{"compound": "gallium selenide", "system": "ultrathin sheet, both in-plane lattice constants changed by +2.25%", "method": "DFT (PBEsol)", "CBM depth below vacuum [eV]": 4.16}